According to HSE06, AuTiZr2 (P4/mmm, tetragonal) has a near-Fermi-level density of states (DOS, window half-width ≈ 0.4 eV) of 0.659 states/eV per atom.
According to r²SCAN, the H_O defect (next to 1 Cu) in dicalcium cuprate (Ca2CuO3) (Immm, orthorhombic) (dopant: H, 16.7%) (remark: doubtful: the average over energy may be far from the value at the Fermi level itself, and can even change the other way) has a near-Fermi-level density of states (DOS, window half-width ≈ 0.4 eV) of 0.243 states/eV per atom.
At the PBEsol level, the Li_Pd defect in delta-Al3Pd2 (P-3m1, trigonal) (1 out of 18) shows a near-Fermi-level density of states (DOS, window half-width ≈ 0.4 eV) of 0.245 states/eV per atom.
At the HSE06 level, Zn5Ce (P6/mmm, hexagonal) shows a near-Fermi-level density of states (DOS, window half-width ≈ 0.4 eV) of 0.305 states/eV per atom and a maximum local spin moment of 0.976 μ_B.
At the optB88-vdW level, a neutral Si-on-Cu antisite in ZrTiCu2Si4 (P4mm) (32-atom cell) shows a near-Fermi-level density of states (DOS, window half-width ≈ 0.4 eV) of 0.268 states/eV per atom.
According to r²SCAN, NiPt2Fe2Mn (P4/mmm, tetragonal) (remark: not the ground state) has a near-Fermi-level density of states (DOS, window half-width ≈ 0.4 eV) of 0.600 states/eV per atom, a spin polarisation in the vicinity of the Fermi level of -53.56 % and a maximum local spin moment of 3.874 μ_B.
At the HSE12 level, the Pt_Se⁰ defect (site 1 of 4) in Pt3SnSe8 (P-3m1, trigonal) (cell size N_atoms = 36) shows a near-Fermi-level density of states (DOS, window half-width ≈ 0.4 eV) of 0.045 states/eV per atom.
According to HISS, ZnK3F6 (I4/m, tetragonal) has a near-Fermi-level density of states (DOS, window half-width ≈ 0.4 eV) of 0.475 states/eV per atom.
At the HSE06 level, Pd2Au7CuSn6 (Pm) shows a near-Fermi-level density of states (DOS, window half-width ≈ 0.4 eV) of 0.280 states/eV per atom.
At the r²SCAN level, W2Co3Pt4 (C2/m) shows a near-Fermi-level density of states (DOS, window half-width ≈ 0.4 eV) of 0.617 states/eV per atom, a spin polarisation in the vicinity of the Fermi level of -48.54 % and a maximum local spin moment of 1.883 μ_B.
At the PBEsol level, HfSc3O (Cm, monoclinic) shows a near-Fermi-level density of states (DOS, window half-width ≈ 0.4 eV) of 1.026 states/eV per atom, a Hill-averaged shear modulus GH of 53.80 GPa, a VRH-averaged elastic modulus E of 135.6 GPa, a max. Γ phonon freq. (computed cell) of 472.1 cm-1, a Hill-averaged Poisson ratio of 0.261 and a polycrystalline longitudinal elastic wave velocity vl of 5.262 km/s.
According to PBEsol, ZnTiSc2N (P2/m, monoclinic) has a near-Fermi-level density of states (DOS, window half-width ≈ 0.4 eV) of 0.593 states/eV per atom.
According to LDA, the Zn_Ga defect in GaIr7 (Fm-3m, cubic) (1 out of 4) has a near-Fermi-level density of states (DOS, window half-width ≈ 0.4 eV) of 0.801 states/eV per atom.
According to r²SCAN+D3(BJ), a neutral Se vacancy (site 3 of 3) in Nb2SSe3 (P-6m2) (36-atom cell) has a near-Fermi-level density of states (DOS, window half-width ≈ 0.4 eV) of 0.685 states/eV per atom.
According to HSEsol, a neutral Te interstitial in Y8GeP3Te4 (R-3m) (32-atom cell) has a near-Fermi-level density of states (DOS, window half-width ≈ 0.4 eV) of 0.283 states/eV per atom.
According to r²SCAN, the Cd_Al defect (site 3 of 5) in Al12Ga3Zn (P4/mmm, tetragonal) (1 out of 24) has a near-Fermi-level density of states (DOS, window half-width ≈ 0.4 eV) of 0.337 states/eV per atom.
At the r²SCAN+rVV10 level, the Mn_Ti defect in GaTi2N (P6_3/mmc, hexagonal) (1 out of 16) shows a near-Fermi-level density of states (DOS, window half-width ≈ 0.4 eV) of 0.404 states/eV per atom, a spin polarisation in the vicinity of the Fermi level of -1.24 %, a net μ_spin per cell of 3.8 μ_B and a maximum local spin moment of 3.503 μ_B.
At the r²SCAN+rVV10 level, the Co_Ni defect (next to 3 Ga, 1 La, 3 Ni and 3 Y) in Ga2Ni4YLa (P-6m2, hexagonal) (1 out of 16) shows a near-Fermi-level density of states (DOS, window half-width ≈ 0.4 eV) of 0.622 states/eV per atom.
According to HSE06, the Va_La⁰ defect in AgNiLaSi2 (P4/nmm, tetragonal) (cell size N_atoms = 30) has a near-Fermi-level density of states (DOS, window half-width ≈ 0.4 eV) of 0.335 states/eV per atom.
According to r²SCAN+SOC, the Sr_Lu defect in WLuBa2O6 (Fm-3m, cubic) (1 out of 4) has a near-Fermi-level density of states (DOS, window half-width ≈ 0.4 eV) of 0.290 states/eV per atom.
At the LDA level, RhCo5Ni2 (Pmmn) shows a near-Fermi-level density of states (DOS, window half-width ≈ 0.4 eV) of 1.135 states/eV per atom, a spin polarisation in the vicinity of the Fermi level of -34.66 % and a maximum local spin moment of 1.684 μ_B.
According to TM, MnZr3Sc3Sb2 (P-62m, hexagonal) has a near-Fermi-level density of states (DOS, window half-width ≈ 0.4 eV) of 0.983 states/eV per atom, a spin polarisation in the vicinity of the Fermi level of 21.48 % and a maximum local spin moment of 2.136 μ_B.
According to r²SCAN+D3(BJ), Hf2Sc2N3 (P-1, triclinic) has a near-Fermi-level density of states (DOS, window half-width ≈ 0.4 eV) of 0.306 states/eV per atom.
According to PBEsol, Cu6AlTi (Pmm2, orthorhombic) has a near-Fermi-level density of states (DOS, window half-width ≈ 0.4 eV) of 0.453 states/eV per atom and a ΔE_mix vs. Pmmn TiCu3 and Pmmn AlCu3 of 27.53 meV/atom.